Calculated properties

We ran r2SCANh on W8Sb16O47S (P1) and found that its E_f is -1.76 eV/atom.
We ran r2SCAN, for its lowest face on ZrSiSe (P4/nmm) and found that its specific surface energy is 0.15 J/m2 and its electron work function is 4.85 eV.